- amorphous Ga-Zn mixed oxide with a molar Ga-to-Zn ratio of 5:1, Ga atom (bonded to 4 O; to 5 O without the defect; 2.28 Å from the defect) at an O vacancy (charge +2; the missing O was bonded to 3 Ga and 1 Zn; nearest metals Ga at 1.9 Å, Ga at 2.3 Å, Zn at 2.5 Å, Ga at 2.8 Å and Ga at 3.0 Å): r2SCAN (remark: not checked against measurements; a learned potential made the glass; includes a lasting rearrangement of the glass; without the cell's charged background, about 0.2 eV higher per unit of positive charge; with the core hole its sign may differ) Ga 1s binding energy shift without final-state effects, relative to the Ga average in the defect-free film -0.08 eV, change in the atom's initial-state Ga 1s binding energy on introducing the defect 0.20 eV
- amorphous Ga-Zn mixed oxide with a molar Ga-to-Zn ratio of 2:1, Ga atom (with a share of the trapped electrons; neighbours O at 1.84, 1.91 and 1.95 Å; nearest metal Ga at 2.52 Å; 1.59 Å from the defect) at an O vacancy (charge 0; the missing O was bonded to 2 Ga and 1 Zn; nearest metals Ga at 1.5 Å, Ga at 1.6 Å, Zn at 2.4 Å, Zn at 3.1 Å and Ga at 3.2 Å): r2SCAN (remark: not checked against measurements; a learned potential made the glass; with the core hole its sign may differ) Ga 1s binding energy shift without final-state effects, relative to the Ga average in the defect-free film -0.04 eV, change in the atom's initial-state Ga 1s binding energy on introducing the defect 0.05 eV
- Ga2O3 with an amorphous structure, Ga atom (neighbours O at 1.84, 1.86 and 1.87 Å; H at 1.52 Å; nearest metal Ga at 3.18 Å; 1.52 Å from the defect) at an O vacancy holding two H (charge 0; as two H on metals; the missing O was bonded to 3 Ga; nearest metals Ga at 1.9 Å, Ga at 2.2 Å, Ga at 2.6 Å, Ga at 2.7 Å and Ga at 2.9 Å): r2SCAN (remark: not checked against measurements; a learned potential made the glass; with the core hole its sign may differ) Ga 1s binding energy shift without final-state effects, relative to the Ga average in the defect-free film -0.46 eV, change in the atom's initial-state Ga 1s binding energy on introducing the defect -0.40 eV
- amorphous Ga-Zn mixed oxide with a molar Ga-to-Zn ratio of 1:1, Ga atom (bonded to 5 O; to 4 O without the defect; 2.44 Å from the defect) at interstitial H (charge +1; as a hydroxyl; nearest metals Ga at 2.4 Å, Zn at 2.7 Å, Ga at 2.8 Å, Zn at 2.8 Å and Ga at 3.4 Å): r2SCAN (remark: not checked against measurements; a learned potential made the glass; without the cell's charged background, about 0.2 eV higher per unit of positive charge; with the core hole its sign may differ) Ga 1s binding energy shift without final-state effects, relative to the Ga average in the defect-free film 0.15 eV, change in the atom's initial-state Ga 1s binding energy on introducing the defect 0.34 eV
- amorphous InGaZnO_x (In/Ga/Zn molar ratio 1/4/1), Ga atom (bonded to 4 O; 3.68 Å from the defect) at an O vacancy holding one H (charge +1; as H on metal; the missing O was bonded to 1 In and 2 Ga; nearest metals Ga at 2.1 Å, In at 2.5 Å, Ga at 2.6 Å, Ga at 3.2 Å and Ga at 3.4 Å): r2SCAN (remark: not checked against measurements; a learned potential made the glass; without the cell's charged background, about 0.2 eV higher per unit of positive charge; with the core hole its sign may differ) Ga 1s binding energy shift without final-state effects, relative to the Ga average in the defect-free film 0.01 eV, change in the atom's initial-state Ga 1s binding energy on introducing the defect 0.06 eV
- amorphous InGaZnO_x (In/Ga/Zn molar ratio 2/3/1), Ga atom (bonded to 4 O; 3.19 Å from the defect) at interstitial H (charge -1; as H on metal; nearest metals Zn at 1.6 Å, Ga at 1.7 Å, Ga at 3.2 Å, Ga at 3.5 Å and Zn at 3.6 Å): r2SCAN (remark: not checked against measurements; a learned potential made the glass; usually not the lowest form at this charge; without the cell's charged background, about 0.2 eV higher per unit of positive charge; with the core hole its sign may differ) Ga 1s binding energy shift without final-state effects, relative to the Ga average in the defect-free film -0.38 eV, change in the atom's initial-state Ga 1s binding energy on introducing the defect -0.38 eV
- amorphous In-Ga mixed oxide with a molar In-to-Ga ratio of 1:5, Ga atom (bonded to 4 O; 3.36 Å from the defect) at an O vacancy (charge 0; the missing O was bonded to 3 Ga; nearest metals Ga at 1.4 Å, Ga at 1.8 Å, Ga at 2.2 Å, Ga at 3.4 Å and Ga at 3.4 Å): r2SCAN (remark: not checked against measurements; a learned potential made the glass; with the core hole its sign may differ) Ga 1s binding energy shift without final-state effects, relative to the Ga average in the defect-free film 0.44 eV, change in the atom's initial-state Ga 1s binding energy on introducing the defect 0.19 eV
- amorphous InGaZnO_x (In/Ga/Zn molar ratio 3/2/1), Ga atom (bonded to 4 O and 1 H; to 5 O without the defect; 1.74 Å from the defect) at an O vacancy holding one H (charge -1; as H on metal; the missing O was bonded to 1 In, 1 Ga and 1 Zn; nearest metals In at 1.9 Å, Ga at 2.0 Å, Zn at 2.4 Å, In at 2.5 Å and Ga at 3.0 Å): r2SCAN (remark: not checked against measurements; a learned potential made the glass; it may ionize in a larger cell; metals trap two of the electrons, and in HSE06 such forms are almost never as stable as charge +1; includes a lasting rearrangement of the glass; without the cell's charged background, about 0.2 eV higher per unit of positive charge; with the core hole its sign may differ) Ga 1s binding energy shift without final-state effects, relative to the Ga average in the defect-free film 0.38 eV, change in the atom's initial-state Ga 1s binding energy on introducing the defect 0.55 eV
- amorphous InGaZnO_x (In/Ga/Zn molar ratio 2/1/1), Ga atom (bonded to 5 O; 3.81 Å from the defect) at an O vacancy holding one H (charge -1; as H on metal; the missing O was bonded to 1 In, 1 Ga and 1 Zn; nearest metals Zn at 1.5 Å, Ga at 1.8 Å, In at 2.0 Å, Ga at 2.7 Å and Zn at 3.5 Å): r2SCAN (remark: not checked against measurements; a learned potential made the glass; the structure isn't a minimum in HSE06; it may ionize in a larger cell; metals trap two of the electrons, and in HSE06 such forms are almost never as stable as charge +1; without the cell's charged background, about 0.2 eV higher per unit of positive charge; with the core hole its sign may differ) Ga 1s binding energy shift without final-state effects, relative to the Ga average in the defect-free film -0.28 eV, change in the atom's initial-state Ga 1s binding energy on introducing the defect -0.28 eV
- amorphous Ga-Zn mixed oxide with a molar Ga-to-Zn ratio of 1:5, Ga atom (bonded to 4 O; 3.43 Å from the defect) (the higher in shift of 2 such) at interstitial H (charge -1; as a hydroxyl; nearest metals Ga at 2.3 Å, Zn at 2.6 Å, Zn at 2.7 Å, Ga at 2.7 Å and Ga at 3.4 Å): r2SCAN (remark: not checked against measurements; a learned potential made the glass; metals trap two of the electrons, and in HSE06 such forms are almost never as stable as charge +1; without the cell's charged background, about 0.2 eV higher per unit of positive charge; with the core hole its sign may differ) Ga 1s binding energy shift without final-state effects, relative to the Ga average in the defect-free film -0.01 eV, change in the atom's initial-state Ga 1s binding energy on introducing the defect 0.10 eV
- amorphous In-Ga oxide (In:Ga = 1:1), Ga atom (bonded to 5 O; to 4 O without the defect; 2.28 Å from the defect) at an O vacancy (charge +2; the missing O was bonded to 1 In and 2 Ga; nearest metals Ga at 1.8 Å, Ga at 2.3 Å, In at 2.5 Å, In at 3.1 Å and In at 3.4 Å): r2SCAN (remark: not checked against measurements; a learned potential made the glass; without the cell's charged background, about 0.2 eV higher per unit of positive charge; with the core hole its sign may differ) Ga 1s binding energy shift without final-state effects, relative to the Ga average in the defect-free film 0.26 eV, change in the atom's initial-state Ga 1s binding energy on introducing the defect 0.09 eV
- amorphous In-Ga oxide (In:Ga = 1:2), Ga atom (bonded to 4 O; 2.83 Å from the defect) at interstitial H (charge +1; as a hydroxyl; nearest metals Ga at 2.2 Å, Ga at 2.4 Å, Ga at 2.7 Å, Ga at 2.7 Å and Ga at 2.8 Å): r2SCAN (remark: not checked against measurements; a learned potential made the glass; includes a lasting rearrangement of the glass; without the cell's charged background, about 0.2 eV higher per unit of positive charge; with the core hole its sign may differ) Ga 1s binding energy shift without final-state effects, relative to the Ga average in the defect-free film 0.07 eV, change in the atom's initial-state Ga 1s binding energy on introducing the defect -0.06 eV